DFT results

When ZnV₂O₄ (zinc vanadium oxide) (space group I4₁/a) is calculated with r2SCAN+U, the a-axis thermal pressure coefficient at 300 K is 2.8 MPa/K, the ∂Pb/∂T at constant strain at 300 K is 2.8 MPa/K and the thermal pressure coefficient along the c axis at 300 K is 3.4 MPa/K. When La₃Ta₂N₆ (lanthanum tantalum nitride) (space group I4/mmm) is calculated with r²SCAN, the a-axis thermal pressure coefficient at 300 K is 4.0 MPa/K, the ∂Pb/∂T at constant strain at 300 K is 4.0 MPa/K and the thermal pressure coefficient along the c axis at 300 K is 4.3 MPa/K. When In₆IrO₁₂ (indium iridium oxide) (space group R3̄) is calculated with r²SCAN, the a-axis thermal pressure coefficient at 300 K is 2.8 MPa/K, the ∂Pb/∂T at constant strain at 300 K is 2.8 MPa/K and the thermal pressure coefficient along the c axis at 300 K is 4.0 MPa/K. We ran r²SCAN on VGe₂ (vanadium digermanide) (space group P6₂22) and found that its a-axis thermal pressure coefficient at 300 K is 5.0 MPa/K, its ∂Pb/∂T at constant strain at 300 K is 5.0 MPa/K and its thermal pressure coefficient along the c axis at 300 K is 5.0 MPa/K. We ran r2SCAN+U on Sc3VO6 (space group R-3) and found that its a-axis thermal pressure coefficient at 300 K is 4.3 MPa/K, its ∂Pb/∂T at constant strain at 300 K is 4.3 MPa/K and its thermal pressure coefficient along the c axis at 300 K is 3.2 MPa/K. When TaN (tantalum nitride) (space group P6̄2m) is calculated with r²SCAN, the a-axis thermal pressure coefficient at 300 K is 3.5 MPa/K, the ∂Pb/∂T at constant strain at 300 K is 3.5 MPa/K and the thermal pressure coefficient along the c axis at 300 K is 4.9 MPa/K. We ran r²SCAN on MgCN₂ (magnesium cyanamide) (space group R3̄m) and found that its a-axis thermal pressure coefficient at 300 K is 3.1 MPa/K, its ∂Pb/∂T at constant strain at 300 K is 3.1 MPa/K and its thermal pressure coefficient along the c axis at 300 K is 2.9 MPa/K. We ran r2SCAN+U on CoPtO₂ (platinum cobaltate) (space group R3̄m) and found that its a-axis thermal pressure coefficient at 300 K is 4.0 MPa/K, its ∂Pb/∂T at constant strain at 300 K is 4.0 MPa/K and its thermal pressure coefficient along the c axis at 300 K is 4.0 MPa/K. We ran r²SCAN on ZrCoSi (zirconium cobalt silicide) (space group Pnma) and found that its a-axis thermal pressure coefficient at 300 K is 3.6 MPa/K, its ∂Pb/∂T at constant strain at 300 K is 3.5 MPa/K and its thermal pressure coefficient along the c axis at 300 K is 3.8 MPa/K. We ran r²SCAN on orthorhombic palladium monosilicide and found that its a-axis thermal pressure coefficient at 300 K is 5.1 MPa/K, its ∂Pb/∂T at constant strain at 300 K is 3.9 MPa/K and its thermal pressure coefficient along the c axis at 300 K is 6.0 MPa/K. When SrCuAs (space group P63/mmc) is calculated with r²SCAN, the a-axis thermal pressure coefficient at 300 K is 3.0 MPa/K, the ∂Pb/∂T at constant strain at 300 K is 3.0 MPa/K and the thermal pressure coefficient along the c axis at 300 K is 2.4 MPa/K. When the Ba-Pd compound BaPd₅ (space group P6/mmm) is calculated with r²SCAN, the a-axis thermal pressure coefficient at 300 K is 3.9 MPa/K, the ∂Pb/∂T at constant strain at 300 K is 3.9 MPa/K and the thermal pressure coefficient along the c axis at 300 K is 4.6 MPa/K. When 1T-zirconium disulfide (space group P3̄m1) is calculated with r2SCAN+rVV10, the a-axis thermal pressure coefficient at 300 K is 1.8 MPa/K, the ∂Pb/∂T at constant strain at 300 K is 1.8 MPa/K and the thermal pressure coefficient along the c axis at 300 K is 0.87 MPa/K. We ran r²SCAN on WCoP₂ (tungsten cobalt phosphide) (space group P6₃/mmc) and found that its a-axis thermal pressure coefficient at 300 K is 4.0 MPa/K, its ∂Pb/∂T at constant strain at 300 K is 4.0 MPa/K and its thermal pressure coefficient along the c axis at 300 K is 5.4 MPa/K. When orthorhombic bismuth metasilicate (space group Cmc2₁) is calculated with r²SCAN, the a-axis thermal pressure coefficient at 300 K is 1.6 MPa/K, the ∂Pb/∂T at constant strain at 300 K is 1.7 MPa/K and the thermal pressure coefficient along the c axis at 300 K is 0.55 MPa/K. We ran r²SCAN on Sc4GeTe3 (space group Cmmm) and found that its a-axis thermal pressure coefficient at 300 K is 2.5 MPa/K, its ∂Pb/∂T at constant strain at 300 K is 2.5 MPa/K and its thermal pressure coefficient along the c axis at 300 K is 2.6 MPa/K. When Ba₂H₃Br (space group P3̄m1) is calculated with r²SCAN, the a-axis thermal pressure coefficient at 300 K is 2.1 MPa/K, the ∂Pb/∂T at constant strain at 300 K is 2.1 MPa/K and the thermal pressure coefficient along the c axis at 300 K is 2.1 MPa/K. When ordered WSe₁.₅S₀.₅ (space group P6̄m2) is calculated with r2SCAN+rVV10, the a-axis thermal pressure coefficient at 300 K is 1.7 MPa/K, the ∂Pb/∂T at constant strain at 300 K is 1.7 MPa/K and the thermal pressure coefficient along the c axis at 300 K is 0.59 MPa/K. We ran r²SCAN on ordered In₀.₅Al₀.₅P (space group I4̄2d) and found that its a-axis thermal pressure coefficient at 300 K is 1.0 MPa/K, its ∂Pb/∂T at constant strain at 300 K is 1.0 MPa/K and its thermal pressure coefficient along the c axis at 300 K is 0.96 MPa/K. We ran r²SCAN on CeCo4B4-type YRh₄B₄ and found that its a-axis thermal pressure coefficient at 300 K is 6.0 MPa/K, its ∂Pb/∂T at constant strain at 300 K is 6.0 MPa/K and its thermal pressure coefficient along the c axis at 300 K is 5.1 MPa/K. When chalcopyrite magnesium silicon arsenide (space group I4̄2d) is calculated with r²SCAN, the a-axis thermal pressure coefficient at 300 K is 1.2 MPa/K, the ∂Pb/∂T at constant strain at 300 K is 1.2 MPa/K and the thermal pressure coefficient along the c axis at 300 K is 0.73 MPa/K. We ran r²SCAN on alpha-tantalum hemicarbide and found that its a-axis thermal pressure coefficient at 300 K is 3.5 MPa/K, its ∂Pb/∂T at constant strain at 300 K is 3.5 MPa/K and its thermal pressure coefficient along the c axis at 300 K is 3.5 MPa/K. We ran r²SCAN on SrZrO₃ (strontium zirconate) (space group Pnma) and found that its a-axis thermal pressure coefficient at 300 K is 2.7 MPa/K, its ∂Pb/∂T at constant strain at 300 K is 4.3 MPa/K and its thermal pressure coefficient along the c axis at 300 K is 4.5 MPa/K. When columbite calcium metaniobate is calculated with r²SCAN, the a-axis thermal pressure coefficient at 300 K is 2.6 MPa/K, the ∂Pb/∂T at constant strain at 300 K is 2.4 MPa/K and the thermal pressure coefficient along the c axis at 300 K is 2.8 MPa/K.